{"formula": "InGaSbAs", "sg": "Pmm2", "xc": "DFT (r2SCAN)", "lattice parameter a [angstrom]": 4.319, "unit-cell parameter b [angstrom]": 4.333, "c lattice constant [angstrom]": 18.40, "density [g/cm3]": 5.517, "mean nearest-neighbour distance [angstrom]": 2.610}